DFT results

Compound  Space group  Method  per-atom electron population of the occupied Fe(3d) states  Barycentre of the filled part of the Fe 3d band referenced to the valence band edge E_v [eV]  per-atom electron population of the occupied V(3d) states  Barycentre of the filled part of the V 3d band referenced to the valence band edge E_v [eV]  per-atom electron population of the occupied O(2p) states  Barycentre of the filled part of the O 2p band referenced to the valence band edge E_v [eV]
FeVO4  Cmcm  r²SCAN+U  5.6  -5.79  2.9  -3.20  4.9  -2.45